[LDA] Cr4InAlC2 [P-6m2], (11-20)-oriented surface, film thickness 7.2 Å (remark: doubtful: it includes the strain energy of another functional's geometry): surface formation energy = 2.6 J/m²
[SevenNet-0 (machine-learned potential)] Ti5Ni3 [P4/mmm]: mean atomic volume = 14 Å3/atom